Computed values

## hafnium silicate (110) on top of lead chlorofluoride (001)
r2SCAN+rVV10 with HSE06 band edges results
remark: this method missed its lab check
conduction offset (film less substrate): 1.65 eV

## zinc monoantimonide (010) on top of zinc gallate (110)
r2SCAN+rVV10 with HSE06 band edges results
remark: this method missed its lab check
conduction offset (film less substrate): 0.23 eV

## Amm2 BaTiO3(010) on Fm-3m PbF2(110)
r2SCAN+rVV10 with HSE06 band edges results
remark: this method missed its lab check
conduction offset (film less substrate): -0.40 eV

## Pna21 BiInO3(100) on I4mm BaSrTi2O6(100) [perovskite (110)]
r2SCAN+rVV10 with HSE06 band edges results
conduction offset (film less substrate): 0.57 eV

## lead selenide (110) on top of cubic zinc sulfide (110)
r2SCAN+rVV10 with HSE06 band edges results
remark: this method missed its lab check
conduction offset (film less substrate): -2.01 eV

## lead fluorobromide (001) on top of rhombohedral germanium telluride (112̄0)
r2SCAN+rVV10 with HSE06 band edges results
remark: this method missed its lab check
conduction offset (film less substrate): -0.29 eV

## PZT 50/50 (110) [perovskite (100)] on top of SrMg₂Sb₂(0001)
r2SCAN+rVV10 with HSE06 band edges results
remark: this method missed its lab check
conduction offset (film less substrate): -0.93 eV

## lead telluride (110) on top of hexagonal silicon nitride (101̄0)
r2SCAN+rVV10 with HSE06 band edges results
remark: this method missed its lab check
conduction offset (film less substrate): -4.11 eV

## Pca21 PtGeSe(010) on P4/nmm BiOBr(001)
r2SCAN+rVV10 with HSE06 band edges results
remark: this method missed its lab check
conduction offset (film less substrate): 0.29 eV

## bismuth oxyiodide (001) on top of silver aluminum telluride (103)
r2SCAN+rVV10 with HSE06 band edges results
remark: this method missed its lab check
conduction offset (film less substrate): -1.58 eV

## BiCuS₂(001) on top of tetraindium triselenide (010)
r2SCAN+rVV10 with HSE06 band edges results
remark: this method missed its lab check
conduction offset (film less substrate): -0.32 eV

## P42/mnm MgTa2O6(100) on P4/nmm PbBrF(001)
r2SCAN+rVV10 with HSE06 band edges results
remark: this method missed its lab check
conduction offset (film less substrate): 0.27 eV

## P21/m Bi2In4S9(001) on R3c BiAlO3(11-20)
r2SCAN+rVV10 with HSE06 band edges results
conduction offset (film less substrate): -0.54 eV

## bismuth metasilicate (100) on top of copper(I) chloride (100)
r2SCAN+rVV10 with HSE06 band edges results
remark: this method missed its lab check
conduction offset (film less substrate): -1.46 eV

## Fm-3m PbSe(111) on P-3m1 SrZn2As2(0001)
r2SCAN+rVV10 with HSE06 band edges results
remark: this method missed its lab check
conduction offset (film less substrate): -0.65 eV

## bismuth oxyfluoride (001) on top of magnesium oxide (100)
r2SCAN+rVV10 with HSE06 band edges results
remark: this method missed its lab check
conduction offset (film less substrate): -3.70 eV